Compound & System & Method & Remark & lg(r_net / s⁻¹) per site, competing pathways excluded, T = 150 °C & lg(r_net / s⁻¹) per site, competing pathways excluded, T = 250 °C & lg(r_net / s⁻¹) per site, competing pathways excluded, T = 350 °C \\
\hline
amorphous HfO2 with 6.7 OH per nm² & reaction [C2H5O]* + HfCl4 → Cl* + [C2H5O]HfCl3 at a full inhibitor layer of ethanol (bound by EtOH + OH* → C2H5O* + H2O; 5.9 per nm²), 1.19 nm² cell, gas at 10 Pa & transition-state theory on optB88-vdW//r2SCAN+rVV10 & not checked against measurements; from a constrained structure, not a true saddle; in the adsorbed product the ligand only bridges to the surface; one patch of a glass that a learned potential made; the top may be a constrained point on the way into the layer; with estimated vibrations & -0.7 & -0.7 & -0.6 \\